In4AlGaAs4Sb2 [P1] by r²SCAN+SOC (remark: doubtful: the gap is so narrow that the bands may be crossed or inverted) => computed smallest direct gap 0.077 eV
tetragonal LaHf2Ga2 [I4/mmm] by PET-OMat-S (machine-learned potential) => volume 23.4 Å³/atom
rhombohedral MnPtO3 [R-3] by PBEsol (remark: without LO-TO splitting) => highest zone-center phonon 549 cm-1
cubic GaB3N4 [P-43m] by LDA => formation energy -0.98 eV/atom
C [Fd-3m] by DD-RSH-CAM => computed band gap 5.65 eV [measured: band gap = 5.5 eV (diamond, 298 K)]
monoclinic SrGe4O9 [C2] by MACE-MPA-0 (machine-learned potential) => lowest optical phonon at the zone centre (negative if imaginary) 64.99 cm⁻¹
tetragonal CaBe2PAs [I4mm], using the SrBe2PAs cell parameters by HSE06 => computed band gap 1.38 eV
cubic Mg6GeO8 [Fm-3m], -3% (001) biaxial strain by r²SCAN => density 4.083 g/cm³, mean distance to the nearest neighbour 1.969 Å, shortest distance from O to its first shell of neighbours 1.887 Å, longest distance from O to its first shell of neighbours 2.142 Å, strain normal to the (001) plane 2.116 %
cubic Ba6HfO8 [Fm-3m] by r²SCAN+rVV10 => formation energy -3.06 eV/atom
Ti4Zn3 [P6/mmm] by SevenNet-0 (machine-learned potential) => lowest optical phonon at the zone centre (negative if imaginary) 106.5 cm⁻¹
monoclinic Ge3S5Se [Cm] by r²SCAN+D3(BJ) => volume 20.3 Å³/atom
rhombohedral CsNa2Bi [R-3m] by HSE06 => volume 41.3 Å³/atom
triclinic CoSnCl4F2 [P-1] by HSE06 (remark: doubtful: it includes the strain energy of another functional's geometry) => formation energy -1.49 eV/atom
tetragonal CdAs2 (cadmium diarsenide) [I4122], uniaxial strain ε = -2.4% along [110] by PBEsol (remark: doubtful: the gap is so narrow that the bands may be crossed or inverted) => computed smallest direct gap 0.757 eV
C49 hafnium disilicide, +1.5% (010) biaxial strain by PBEsol => density of states within about 0.2 eV of the Fermi level 0.252 states/eV per atom, energy relative to the unstrained cell 6.627 meV/atom, mean in-plane stress, positive in tension 4.341 GPa
hexagonal LuCuCd [P63/mmc] by PET-MAD-S 1.6 (machine-learned potential) => volume 19.6 Å³/atom
infinite-layer SrCuO2 [P4/mmm], -1.6% (001) biaxial strain by LDA => volume 12.2 Å³/atom
orthorhombic CaZrO3 (calcium zirconium oxide) [Cmcm] by PBEsol => hole mass (harmonic mean over directions) 0.951 m_e, shear modulus (Hill average) 68.25 GPa, Young's modulus (Hill average) 176.9 GPa, Poisson's ratio (Hill average) 0.296, longitudinal speed of sound in a polycrystal 7.017 km/s, transverse speed of sound in a polycrystal 3.776 km/s [measured: CaZrO3 (Pnma): Young's modulus = 180 GPa (ceramic)]
zinc-blende GaSb [F-43m], +2% biaxial strain in the (001) plane by r²SCAN => density 5.396 g/cm³, mean distance to the nearest neighbour 2.676 Å, shortest distance from Ga to its first shell of neighbours 2.676 Å, longest distance from Ga to its first shell of neighbours 2.676 Å, strain normal to the (001) plane -1.723 % [measured: unstrained GaSb (F-43m): density = 5.6137 g/cm³ (single crystal, 298 K)]
monoclinic RuCu2Al2 [Cm] by PBEsol => bulk modulus 165 GPa
orthorhombic Sc2Ni2Ge [Immm], +2% (010) biaxial strain by PBEsol+DMFT => largest lasting moment of a d shell in the paramagnet 0.039 μB, largest instantaneous moment of a d shell 0.995 μB, mass enhancement of the quasiparticles 1.083
Cd2GeSiAs4 [I-4] by PBEsol => shear modulus (Hill average) 30.55 GPa, Young's modulus (Hill average) 79.04 GPa, elastic constant C11 94.66 GPa, elastic constant C12 49.06 GPa, elastic constant C13 51.14 GPa, elastic constant C33 82.97 GPa
tetragonal MgLa3Y2 [P4/mmm] by PBEsol (remark: without LO-TO splitting) => highest zone-center phonon 198 cm-1
hexagonal Nb4B2SnO [P-6m2] by MACE-MPA-0 (machine-learned potential) => volume 14.0 Å³/atom
monoclinic As2OSe2 [P21] by rMGGAC => hole mass (harmonic mean over directions) 0.301 m_e
Zn2ScAl3O8 [R-3m], on the lattice of Zn2ScGa3O8 by HSE06 (remark: without LO-TO splitting) => highest zone-center phonon 683 cm-1
monoclinic CsInSe [C2/m] by rMS-RPBEl (remark: doubtful) => hole mass (harmonic mean over directions) 1.313 m_e
CuBi2F8 [C2/m] by SevenNet-l3i5 (machine-learned potential) (remark: without LO-TO splitting) => highest zone-center phonon 498 cm-1
tetragonal BeCu2SiS4 [I-42m], +2% (100) biaxial strain by r²SCAN => energy relative to the unstrained cell 5.016 meV/atom, mean in-plane stress, positive in tension 2.373 GPa
tetragonal MgCo2P2 [I4/mmm] by SevenNet-l3i5 (machine-learned potential) => volume 12.8 Å³/atom
cubic SrCu5 [F-43m] by r²SCAN => lowest optical phonon at the zone centre (negative if imaginary) 56.98 cm⁻¹
trigonal K2GeSnBi2 [P3m1] by HSE06 => lowest optical phonon at the zone centre (negative if imaginary) 26.06 cm⁻¹